Calculations on GaSnSbSe5 (space group P-1) with r2SCAN+rVV10 yield a theoretical lowest direct bandgap of 1.00 eV.